DFT results

wurtzite aluminum nitride (P6_3mc), N-Ga pair (N(i)–Ga(Al)), charge +2, spin 1/2, about C1 symmetry, nucleus: Al with 4 N at 1.83 to 1.95 Å, 2.79 Å from the atom with the most spin; hybrid DFT (HSE06) (remark: the isotropic part lacks core polarization); principal ²⁷Al hyperfine coupling of smallest magnitude 36.4 MHz; intermediate-magnitude principal component of A(²⁷Al) 36.5 MHz; largest-magnitude principal value of the ²⁷Al hyperfine tensor 62.4 MHz
alpha-alumina, La-Ga pair (La(Al)–Ga(Al)), charge +1, spin 1/2, about C1 symmetry, nucleus: Al with 6 O at 1.79 to 2.04 Å, 2.0 Å from the atom with the most spin; hybrid DFT (HSE06) (remark: the isotropic part lacks core polarization); principal ²⁷Al hyperfine coupling of smallest magnitude -11.3 MHz; intermediate-magnitude principal component of A(²⁷Al) -12.8 MHz; largest-magnitude principal value of the ²⁷Al hyperfine tensor -13.6 MHz